When Zn4PbSe5 (space group I4/mmm, #139) (6 GPa) is calculated with PBEsol, the change in volume is -7.101 %.
We ran LDA on Cu2Ag2PF (space group P4mm, #99) (20 GPa) and found that its change in volume is -17.05 %.
When Al2Ga4N3P3 (space group P3m1, #156) (9 GPa) is calculated with PBEsol, the change in volume is -6.606 %.
When MgPbS2 (space group R3m, #160) (6 GPa) is calculated with rev-vdW-DF2, the change in volume is -11.38 %.
We ran PBEsol on hcp Ru (10 GPa) and found that its change in volume is -2.647 %.
We ran PBE+D3(BJ) on SbTaAs2Cl2 (space group P3m1, #156) (2 GPa) and found that its change in volume is -4.789 %.
We ran r2SCAN on CsLiZnF4 (space group P4/mmm) (at 4 GPa) and found that its change in volume is -8.278 %.
When SnTiS4 (space group I-4m2, #119) (1.5 GPa) is calculated with PBE, the change in volume is -2.523 %.
We ran rev-vdW-DF2 on Ga2AlB3N6 (space group R3) (at 3 GPa) and found that its change in volume is -7.564 %.
When GaV3Ta3Ge (space group R3, #146) (10 GPa) is calculated with PBEsol, the change in volume is -4.625 %.
We ran LDA on ScBiAl2O6 (space group I-42m) (at 2.5 GPa) and found that its change in volume is -1.109 %.
We ran r²SCAN+D3(BJ) on ZnSnO2 (space group P4mm, #99) (1 GPa) and found that its change in volume is -2.775 %.
We ran PBE on Al3Cu3Ir2 (space group P-6m2, #187) (6 GPa) and found that its change in volume is -3.563 %.
We ran PBE on Ni2PdCo2Fe5 (space group P4/mmm, #123) (6 GPa) and found that its change in volume is -2.981 %.
We ran PBE+D3(BJ) on ReMoSSe3 (space group P3m1, #156) (2 GPa) and found that its change in volume is -3.615 %.
When GaIn3Se3S (space group P3m1, #156) (1 GPa) is calculated with r²SCAN+D3(BJ), the change in volume is -3.240 %.
When Hf3Nb2N5 (space group R-3m) (at 3 GPa) is calculated with r2SCAN, the change in volume is -0.977 %.
When RuAlLa2O6 (space group P4/mmm, #123) (1.5 GPa) is calculated with LDA, the change in volume is -0.646 %.
We ran PBE on ZrAl2BaO6 (space group R32, #155) (12 GPa) and found that its change in volume is -6.379 %.
When SnGeSb4Te8 (space group R-3m) (at 3 GPa) is calculated with rev-vdW-DF2, the change in volume is -6.343 %.
We ran r2SCAN on Zr2Nb3N5 (space group R-3m) (at 1.5 GPa) and found that its change in volume is -0.497 %.
We ran r2SCAN on Sn2AuPd2Cu (space group P-3m1, #164) (10 GPa) and found that its change in volume is -6.368 %.
When WNbO5 (space group I4mm, #107) (8 GPa) is calculated with PBE, the change in volume is -5.754 %.
When Co6MoW (space group P-6m2, #187) (5 GPa) is calculated with PBE, the change in volume is -1.765 %.
When TaGaPb2N4 (space group P4mm, #99) (9 GPa) is calculated with PBEsol, the change in volume is -5.906 %.
We ran PBE on NbSc2CaO6 (space group R32, #155) (9 GPa) and found that its change in volume is -6.839 %.
We ran PBE on Ca2N (space group R-3m, #166) (1.5 GPa) and found that its change in volume is -4.183 %.
When TiGeSi2O8 (space group P3m1) (at 15 GPa) is calculated with r2SCAN, the change in volume is -9.417 %.
When TiSnPb2O6 (space group P4mm, #99) (3 GPa) is calculated with PBEsol, the change in volume is -2.085 %.
When Bi (space group P4/nmm, #129) (3 GPa) is calculated with PBE, the change in volume is -6.623 %.
When Si5Ge3Sn2 (space group R3m, #160) (1 GPa) is calculated with PBEsol, the change in volume is -1.495 %.
We ran PBE on PdCs2C2 (space group P-3m1, #164) (2 GPa) and found that its change in volume is -7.527 %.